Computed values

compound	space group	measured	functional	result
WSeS (tungsten sulfoselenide)	Pnnm	-	r²SCAN	crystal density 7.98 g/cm3; signed distance to the hull of all other phases (positive above) -1 meV/atom; E_coh 5.24 eV atom⁻¹
CsLa4Al2Si8	P-3m1	-	r²SCAN	crystal density 4.44 g/cm3; signed distance to the hull of all other phases (positive above) 77 meV/atom; E_coh 4.59 eV atom⁻¹; Fermi-level density of states 0.43 per eV per atom
L12 Pd3Au	-	-	r²SCAN	crystal density 13.74 g/cm3; signed distance to the hull of all other phases (positive above) -1 meV/atom; E_coh 3.97 eV atom⁻¹; Fermi-level density of states 1.01 per eV per atom
Pd5Tl3	Pbcm	-	r²SCAN	crystal density 12.78 g/cm3; signed distance to the hull of all other phases (positive above) 42 meV/atom; E_coh 3.57 eV atom⁻¹; Fermi-level density of states 0.37 per eV per atom
Nb4KrF22	P-1	-	r²SCAN+rVV10	crystal density 3.45 g/cm3; E_coh 4.71 eV atom⁻¹
GdAg15Al7[BO3(OH)](BO4)7	P1	-	r²SCAN	crystal density 6.09 g/cm3
LaPt3Ga2	P6/mmm	-	r²SCAN	crystal density 13.06 g/cm3; signed distance to the hull of all other phases (positive above) -7 meV/atom; E_coh 5.45 eV atom⁻¹; Fermi-level density of states 0.31 per eV per atom
angelellite (Fe4O3(AsO4)2)	P-1	density = 4.95 g/cm³ (angelellite, measured specific gravity, natural mineral with some Sb)	r²SCAN+U	crystal density 4.77 g/cm3; signed distance to the hull of all other phases (positive above) -2 meV/atom